| Crystal | Symmetry | Case | Method | Remark | γ_surf [J/m2] |
|---|---|---|---|---|---|
| half-Heusler SnAuSc(1 1 0) | F-43m, cubic | t_film = 11.5 Å | DFT (r2SCAN) | doubtful: it includes the strain energy of another functional's geometry | 1.44 |